Calculated properties

- TaWS2Se2 (P3m1), Br_Se (next to 3 W), sublattice concentration 1/8: LDA (remark: doubtful: it includes the strain energy of another functional's geometry) substitution energy 0.12 eV
- Mg3Cd3SeS5 (P31m): LAK calculated bandgap 2.54 eV
- NiAs-type PtSn, V_Pt⁰, supercell size: 32 atoms: TPSS average DOS within approximately ±0.4 eV of the Fermi level 0.385 states/eV per atom
- LiH2OBr (Cmcm), O_i⁰, vs. pure elements, 40 atoms/cell: GGA-PBEsol defect formation enthalpy ΔHf 0.55 eV
- NbO, (110) film, about 8 Å thick, with Ru for the outermost Nb: r²SCAN average DOS within approximately ±0.2 eV of the Fermi level 0.628 states/eV per atom
- ilmenite-type lithium metaniobate(0001) (R-3), 18.9-Å-thick slab: GGA-PBEsol ionization potential 6.72 eV
- ordered Si0.5Ge0.5(11-20) (P3m1), 6.0 Å thick hydrogen-passivated film: GGA-PBE excess energy per unit surface area vs. the bulk and free H2 molecules 0.220 J m-2
- tetragonal rutile vanadium(IV) oxide(001), 4.2-Å-thick slab: GGA-PBE (remark: doubtful: it includes the strain energy of another functional's geometry) surface energy σ 1.43 J m-2
- rocksalt lithium chloride(110), 7.2-Å-thick slab: optB88-vdW surface energy σ 0.53 J m-2
- Ca2SbCl (P3m1): GGA-PBEsol electron band mass 0.34 m₀
- Ca3Ag2AuPSb2 (Pm): WC (remark: doubtful: it includes the strain energy of another functional's geometry) ΔHf -0.78 eV per atom
- In2SeS (Cm), sheet, 2 layers: PBE+D3(BJ) (remark: doubtful) CBM depth below vacuum 4.54 eV